Computed values

At the r2SCAN+rVV10 level, BaSe3 (Aea2) shows a density of 4.92 g/cm³, an energy above competing phases of 63 meV/atom and a cohesive energy of 3.79 eV/atom. When BaSe3 (BaS3 type, P-421m) is measured, the density is 5.52 g/cm³ (X-ray powder diffraction).
According to hybrid DFT (HSE06), YAlN2 (Pna21) has a volume of 14 Å³ per atom.
According to DFT (r2SCAN), the (1 0 -1) Hf3Sc2Ge4 surface (P2_1/c) has a work function of 3.6 eV.
At the the bands' velocities (r2SCAN, with PBEsol's spin-orbit correction) level, CaAuIn (Pnma) shows a plasma energy in r2SCAN, with any correction for spin-orbit coupling of 3.51 eV.
At the DFT (r2SCAN) level, SnAu2Mg7 (R-3m) shows a bulk modulus of 43 GPa.
According to r2SCAN+rVV10, Na2CuP (Cmcm) has a shear modulus of 24 GPa and a Young's modulus of 60 GPa.
According to hybrid DFT (HSE06), Zn2GeSe4 (I-42m) has a net moment of 0.0 μB per atom.
At the DFT (r2SCAN) level, ZrTe4 (P4/mcc) shows a volume of 33 Å³ per atom.
According to DFT (r2SCAN), CuSc2Se (Pnma) (remark: the magnetic order is undecided) has a largest atomic moment of 0.08 μB, a magnetisation of 0.05 T, a size of the spin polarisation at Fermi level of 5 % and a lead of parallel spins over the best other order of 1 meV per magnetic atom.
According to DFT (r2SCAN), the (1 3 1) VTiB3 surface (Cmcm) has a surface energy of 3.3 J/m².
At the hybrid DFT (HSE06) level, hexagonal GeO2 shows a net moment of 0.0 μB per atom.
According to DFT (r2SCAN), the (1 1 4) In3AgZr4 surface (I4/mmm) has a surface energy of 1.4 J/m².
At the DFT (r2SCAN) level, Ni2BaF6 (Pnma) shows a largest atomic moment of 1.69 μB, a magnetisation of 0.00 T and a lead of parallel spins over the best other order of -46 meV per magnetic atom.
At the hybrid DFT (HSE06) level, InSI (P2_1/c) shows an energy of formation of -0.7 eV per atom.
According to DD-r2SCANH with spin-orbit coupling, CdSr3O4 (Pm-3m) has a computed band gap of 2.8 eV.
According to DFT (r2SCAN), the (1 1 0) Rb5O2F surface (Cmcm) has an ionization potential of 1.8 eV.
At the DFT (r2SCAN) level, NiTeO4 (P2/c) shows an energy of formation of -1.1 eV per atom.
According to r2SCAN, from the optical spectrum, Er3Cu4Ge4 (Immm) has a plasma energy of the free electrons of 3.25 eV.
According to DFT (r2SCAN), ZnAl2S4 (Fd-3m) has a depth of absorption at 30.4 nm by TDDFT of 114.8 nm, a depth of absorption at 58.4 nm by TDDFT of 17.9 nm, a reflectance at 30.4 nm by TDDFT of 0.28 % and a reflectance at 58.4 nm by TDDFT of 11.5 %.
At the DFT (r2SCAN) level, Ni4YGe2 (Pnma) shows a bulk modulus of 133 GPa.
According to r2SCAN+U, TaFeMnMgO6 (R3) has a shear modulus of 80 GPa and a Young's modulus of 209 GPa.
At the r2SCAN+D4 level, Si2Se (Cmcm) (remark: without scattering by electrons) shows a lattice thermal conductivity along a at 300 K by the Boltzmann equation in r2SCAN of 27.42 W/(m K), a lattice thermal conductivity along b at 300 K by the Boltzmann equation in r2SCAN of 1.69 W/(m K), a lattice thermal conductivity along c at 300 K by the Boltzmann equation in r2SCAN of 33.79 W/(m K), a mean lattice thermal conductivity with one isotope of each element at 300 K by the Boltzmann equation in r2SCAN of 22.70 W/(m K) and a lattice thermal conductivity in r2SCAN with dispersion forces at 300 K in the best direction of 33.8 W/(m K).
At the derived from AMSET without the carriers' screening of phonons (r2SCAN's bands fitted to HSE06's, with spin-orbit coupling), and from the phonons' Boltzmann equation (r2SCAN) level, ZnCu2SiSe3S (Cm) shows a peak figure of merit with holes at 900 K for the lattice scaled from 300 K of 0.82.
According to DFT (r2SCAN), Al8GeO14 (Pmc2_1) has a shear modulus of 74 GPa and a Young's modulus of 188 GPa.